compound	space group	case	functional	result
W2Mo2CrC5	Amm2	-1.5% biaxial strain in the (001) plane	r2SCAN meta-GGA	unit-cell edge length a 2.757 angstrom; unit-cell parameter b 2.841 angstrom; lattice parameter c 25.07 angstrom; mass per unit volume 11.36 g/cc; mean NN distance 2.142 angstrom; d$_{min}$(C–first shell) 2.083 angstrom
Ca2Au2Ga3Al	Cm	+1.2% uniaxial strain along [100]	r2SCAN meta-GGA	atomic volume 19.8 Å^3/atom